{"formula": "TaNbMo2Al12", "sg": "Pmmm", "case": "neutral aluminum vacancy defect (site 3 of 6), 32-atom cell, from the pure elements", "xc": "LAK", "remark": "doubtful: it includes the strain energy of another functional's geometry", "E_form [eV]": 1.05}